r2SCAN predicts that the (213) surface plane of La4Cu2O (I4/mmm) has a surface energy of 0.87 J/m2.